Within DFT-r2SCAN, an In atom (with a share of the trapped electrons; neighbours O at 2.11, 2.13, 2.13 and 2.23 Å; nearest metal In at 3.07 Å; 2.0 Å from the defect) at an O vacancy (charge 0; the missing O was bonded to 3 In; nearest metals In at 1.6 Å, In at 2.0 Å, In at 2.1 Å, Zn at 3.6 Å and Zn at 3.6 Å) in a-In-Zn-O (cation ratio In:Zn = 2:1) (remark: such values missed their lab check, which had only other elements; a learned potential made the glass) is found to have a nuclear quadrupole interaction constant C_Q(¹¹⁵In) of -110 MHz and a η (EFG) of 0.49.
Within HSE06+D3(BJ), the F-decorated V_O near the interface of amorphous Al2O3 on SnO(001) (in the SnO, 2.7 Å away from interface 1) (remark: one site in one model; its depth differs with its charge) is found to have a M_tot (spin) for charge state -1 of 0.00 μ_B, a nearest-neighbour distance of the F atom (F–Sn), q = -1 of 2.217 Å and an IAO charge of the F atom, charge state -1 of -0.59 e.